First-principles data

When monoclinic Ag2ZnSnS3Te in No. 8 is calculated with MACE-MPA-0 (machine-learned potential), the lowest ω_opt(Γ) (< 0 if imaginary) is 40.29 cm⁻¹.
When trigonal RbIrS2 in No. 164 is calculated with MACE-MPA-0+D3(BJ) (machine-learned potential), the lowest ω_opt(Γ) (< 0 if imaginary) is 77.72 cm⁻¹.